First-principles data

formula  symmetry  theory  result
La2GeSi2  C2/m  r2SCAN meta-GGA  bulk resistivity times mean free path along the axis where the product is largest 36.3 ×10⁻¹⁶ Ω m²
Ca2Au3Ga5  Ibam  r2SCAN meta-GGA  bulk resistivity times mean free path along the axis where the product is largest 20.0 ×10⁻¹⁶ Ω m²
Hg2CrTa2Se6  C2/m  r²SCAN+rVV10  bulk resistivity times mean free path along the axis where the product is largest 458 ×10⁻¹⁶ Ω m²; current spin polarization -100 %
Rh2SnSb  P21/m  r2SCAN meta-GGA  bulk resistivity times mean free path along the axis where the product is largest 57.9 ×10⁻¹⁶ Ω m²
LaCoIrP2  I-4m2  r2SCAN meta-GGA  bulk resistivity times mean free path along the axis where the product is largest 21.6 ×10⁻¹⁶ Ω m²
GdCoGa2  Cmmm  r2SCAN meta-GGA  bulk resistivity times mean free path along the axis where the product is largest 66.1 ×10⁻¹⁶ Ω m²
In2Pd2Ti  Pmmn  r2SCAN meta-GGA  bulk resistivity times mean free path along the axis where the product is largest 64.2 ×10⁻¹⁶ Ω m²
Pt5K  P6/mmm  r2SCAN meta-GGA  bulk resistivity times mean free path along the axis where the product is largest 12.2 ×10⁻¹⁶ Ω m²
NiZr2Sb2  P6_3/mmc  r2SCAN meta-GGA  bulk resistivity times mean free path along the axis where the product is largest 61.7 ×10⁻¹⁶ Ω m²
In3PtTi12  P4/mmm  r2SCAN meta-GGA  bulk resistivity times mean free path along the axis where the product is largest 66.0 ×10⁻¹⁶ Ω m²; current spin polarization 61 %
FeTi4N2  Cmcm  r2SCAN meta-GGA  bulk resistivity times mean free path along the axis where the product is largest 23.9 ×10⁻¹⁶ Ω m²
Pd8Mn2S  P4/mmm  r2SCAN meta-GGA  bulk resistivity times mean free path along the axis where the product is largest 18.6 ×10⁻¹⁶ Ω m²; current spin polarization 18 %